Calculations on the Sc-Ag-Zn compound ScAg2Zn (Fm-3m) with optB88-vdW (remark: without LO-TO splitting) yield a maximum zone-center phonon frequency (no LO-TO splitting) of 215 cm-1.
With r2SCAN, we obtain for strontium calcium selenide (Sr2CaSe3) (P-3m1) (remark: without LO-TO splitting) a maximum zone-center phonon frequency (no LO-TO splitting) of 232 cm-1.
With PBEsol, we obtain for the Hf-Pd-Ni compound HfPd2Ni (I4/mmm) a DOS near EF (about ±0.2 eV) of 0.559 states/eV per atom, a mean carrier speed at the Fermi energy of 3.325 10⁵ m/s, an isotropic Poisson ratio (VRH) of 0.324, a polycrystalline longitudinal sound velocity of 4.879 km/s, a transverse wave speed cT in a polycrystalline solid of 2.491 km/s and a θD^el of 339.4 K.
Calculations on HfCu4Zn (F-43m) with OFR2 yield a DOS near EF (about ±0.2 eV) of 0.186 states/eV per atom.